Calculated properties

Task: estimate the DFT (r2SCAN) result for TiSiC2 (P63mc) (-3% biaxial strain parallel to (0001)).
Answer: directionally averaged hole effective mass (harmonic mean) 0.403 mₑ